Formula & Functional & Remark & Result \\
\hline
a-N55Si45 (2.8 g/cm3) & r2SCAN+rVV10 & a learned potential made the glass & κ_min (Cahill-Pohl, 300 K) 1.5 W m-1 K-1; Cahill-Pohl minimum thermal conductivity at high temperature 2.3 W m-1 K-1; longitudinal sound speed cL 9.81 km/s; transverse sound velocity 5.95 km/s \\
amorphous B75C25 at 2.487 g/cm³ & r2SCAN+rVV10 & a learned potential made the glass & elastic modulus (E) 392.450 GPa; average atomic coordination 5.163; average bond distance 1.728 Å; ΔE_form 0.270 eV atom⁻¹; pressure (−Tr(σ)/3) -2.363 GPa \\